Task: estimate the r2SCAN+rVV10 result for CdPtO4H2 [P21/c, No. 14].
Answer: V/N 9.4 Å³ per atom

Task: estimate the r²SCAN result for Ca3N2 [P-1] (remark: with most of the surface rearranged).
Answer: average surface energy of the equilibrium crystal shape 0.68 J/m^2, largest {hkl} Wulff area fraction 50 %, ECS flatness 2.04, elongation of the Wulff shape 1.13, sphericity of the equilibrium crystal shape 0.80 and formation energy of a 5 nm nanoparticle -0.787 eV/atom

Q: What does r²SCAN give for Cu3Re2O9 [P-1]?
A: The V/N is 14.4 Å³ per atom.

Task: estimate the r²SCAN result for a neutral Fe vacancy in Pt2CoFe [P4/mmm, No. 123] (in the iron-rich limit).
Answer: ΔE_f 2.08 eV

Task: estimate the HSEsol result for AlZn16Cd15PTe31 [P1, No. 1].
Answer: crystallographic density D_x 5.76 g/cm3 and ΔE vs. competing phases 23 meV atom⁻¹

Task: estimate the r²SCAN result for Fe4TiSc [F-43m, No. 216].
Answer: V/N 14.0 Å³ per atom

Q: What does r2SCAN+rVV10 give for CaBaSi2N4 [P21/c, No. 14]?
A: The crystallographic density D_x is 4.35 g/cm3, the ΔE vs. competing phases is 43 meV atom⁻¹ and the crystal binding energy relative to isolated atoms is 5.59 eV/atom.

Task: estimate the r2SCAN+U result for TiV9O25 [P1].
Answer: elastic modulus 63 GPa

Q: What does r²SCAN give for the InNi2Lu2(010) surface [Cmmm, No. 65] (remark: on the Lu side of (010), nearest to Lu and Ni)?
A: The r2SCAN energy of CH4 fragments coadsorbed on neighboring sites is -0.55 eV.

In the lab, SrCO3 (strontianite, Pnma) shows a density of 3.785 g/cm³ (299 K, X-ray cell volume).
Q: What does HSE06 give for calcite-type SrCO3 [R-3c]?
A: The calculated minimum direct band gap is 6.64 eV, the calculated E_g (with SOC) is 6.50 eV, the crystallographic density D_x is 3.38 g/cm3 and the ΔE vs. competing phases is 29 meV atom⁻¹.

Task: estimate the r2SCANh result for RhBe11Se12 [C2, No. 5].
Answer: calculated energy band gap 0.15 eV

Q: What does HSE06, as a correction to r2SCAN+rVV10 give for the In2O2NH2Cl(100) surface [P21, No. 4]?
A: The ionisation potential at the HSE06 level is 8.39 eV and the depth of the HSE06 conduction band edge below the vacuum level at the most stable surface is 5.62 eV.

Q: What does r2SCAN+U give for Ca2Fe2O5 [Cmc21]?
A: The shear modulus G is 62 GPa and the elastic modulus is 163 GPa.

Q: What does HSE06 give for WLa6O12 [R-3, No. 148]?
A: The calculated minimum direct band gap is 4.62 eV.

Task: estimate the r²SCAN result for SnZn3Cu2Ni2 [Pn-3m, No. 224].
Answer: crystallographic density D_x 8.89 g/cm3, ΔE vs. competing phases 87 meV atom⁻¹, crystal binding energy relative to isolated atoms 3.18 eV/atom and total DOS at the Fermi energy 0.34 per eV per atom

Q: What does r²SCAN give for the La3BC2N(010) surface [Cmcm, No. 63]?
A: The work function is 1.94 eV.